Simulation summary

Q: What does PBEsol give for Sn_Te^0 (7-fold site) in monoclinic Cs2BaSn2Te4 (C2/m) (27-atom host supercell)?
A: The calculated HOMO-LUMO gap is 0.158 eV.

Q: What does r2SCAN give for a neutral Ge interstitial in SnGeSeTe (P3m1) (48-atom cell)?
A: The calculated HOMO-LUMO gap is 0.000 eV.

Task: estimate the DD-PBE0 result for Ge_Ga in monoclinic CsGaS3 (P21/c) (1/8 substitution).
Answer: calculated HOMO-LUMO gap 1.994 eV, net magnetic moment of the simulation cell (spin only) 1 μ_B and maximum local spin moment 0.185 μ_B

Q: What does PBEsol give for Hf_Sb in triclinic SbAlTe3 (P-1) (1/6 substitution)?
A: The calculated HOMO-LUMO gap is 0.000 eV.

Q: What does MS1 give for rhombohedral Sr4HgPb2 (R-3m)?
A: The calculated HOMO-LUMO gap is 0.119 eV.

Q: What does HSE06 give for Y_Sn in kesterite CZTSe (I-4) (1/4 substitution)?
A: The calculated HOMO-LUMO gap is 0.000 eV.

Task: estimate the r2SCAN result for In_i^0 in orthorhombic In6GaN7 (Imm2) (28-atom host supercell).
Answer: calculated HOMO-LUMO gap 0.000 eV

Task: estimate the r2SCAN result for orthorhombic Ba5Au2Bi (Fmmm).
Answer: calculated HOMO-LUMO gap 0.000 eV

Task: estimate the B1WC result for Mo substituting for Mg in akimotoite (MgSiO3) (R-3) (1 in 8) (remark: doubtful: the run may have ended in a false, metastable or unconverged electronic or spin state).
Answer: calculated HOMO-LUMO gap 0.000 eV

Q: What does PBEsol give for V_As^0 in tetragonal Ga4AsSb3 (P-4m2) (32-atom host supercell)?
A: The calculated HOMO-LUMO gap is 0.000 eV.

Task: estimate the HSE06+D3(BJ) result for a neutral Si vacancy in Ge3SiC4 (P-6m2) (32-atom cell).
Answer: calculated HOMO-LUMO gap 0.837 eV, net magnetic moment of the simulation cell (spin only) 0.000 μ_B and maximum local spin moment 0.000 μ_B

Task: estimate the B3PW91 result for Sn_Sb (site 1 of 4) in rhombohedral Al8PAs3Sb4 (R3m) (dopant: Sn, 25%).
Answer: calculated HOMO-LUMO gap 0.000 eV

Task: estimate the MS-PBEl result for cubic Ra2Sn (Fm-3m).
Answer: calculated HOMO-LUMO gap 0.101 eV

Q: What does HISS give for Ca_Sc in orthorhombic ScAg2CoF7 (Imma) (1/4 substitution) (remark: not the ground state; doubtful)?
A: The calculated HOMO-LUMO gap is 0.000 eV.

Q: What does CAM-B3LYP give for Ni_U^0 in β-UNiO4 (24-atom host supercell) (remark: doubtful: the moment doesn't fit the electron count, so bands are partly filled on this k-mesh)?
A: The calculated HOMO-LUMO gap is 0.000 eV, the net magnetic moment of the simulation cell (spin only) is 5 μ_B and the maximum local spin moment is 1.508 μ_B.

Q: What does LC-ωPBE give for Sn substituting for Se in zinc-blende HgSe (F-43m) (25% Sn)?
A: The calculated HOMO-LUMO gap is 0.000 eV, the net magnetic moment of the simulation cell (spin only) is 1.999 μ_B and the maximum local spin moment is 0.538 μ_B.